First-principles data

With r2SCAN+rVV10, we obtain for C6N4S2Cl2 (#14) a lattice energy of 130.5 kJ/mol.
With r2SCAN+rVV10, we obtain for C6O3N6 (#176) a lattice energy of 101.8 kJ/mol.
Calculations on SiC6P2H18Cl4 (P21/c) with r2SCAN+rVV10 yield a lattice energy of 139.8 kJ/mol.